First-principles data

With optPBE-vdW, we obtain for monoclinic NbLi3O4 (C2/m) an elastic-constant Debye temperature T_D of 496.0 K.
Calculations on monoclinic ordered PbSi0.6Ge0.4 (Cm) with rMS-RPBEl yield a density of electronic states g(E) within roughly 0.2 eV on either side of the Fermi level of 0.267 states/eV per atom.